Simulation summary

* Li2SrSnTeSe3 (space group Cm, no. 8): PBEsol bulk modulus 31 GPa
* BeCd3Se2Te2 (space group Pmm2, no. 25): PET-OMat-S+D3(BJ) (machine-learned potential) (remark: without LO-TO splitting) top zone-centre optical mode 445 cm^-1
* Y2PtNi (space group P4/mmm, no. 123): HSE12 lowest q = 0 optical phonon frequency ν_opt (minus sign if imaginary) 83.02 cm^-1
* HfTiSi (space group P4/nmm): PBEsol basal-plane resistivity scaling figure of merit (ρ_0λ) 10.09 10⁻¹⁶ Ω m², product of resistivity and electron mean free path along the c direction 18.20 10⁻¹⁶ Ω m², VRH Poisson's ratio 0.297